{"formula": "LaSi2TaO8", "sg": "I-4m2", "xc": "SevenNet-l3i5 (machine-learned potential)", "atomic volume [Å³ per atom]": 12}